DFT results

r²SCAN run on interstitial H in loosely packed, low-density amorphous InGaZnO4 (5.53 g/cm³), average of (1 In, 1 Ga, 1 Zn)-coordinated O sites (remark: a learned potential made the glass; not checked against measurements) finished: E − ⟨E⟩ over O sites at q = +1 = -0.12 eV
r²SCAN run on V_O defect in amorphous In-Ga-Zn oxide, In/Ga/Zn = 4/2/3, averaged over O sites with 2 Ga + 1 Zn neighbours (remark: a learned potential made the glass; not checked against measurements) finished: E − ⟨E⟩ over O sites at q = +2 = 0.38 eV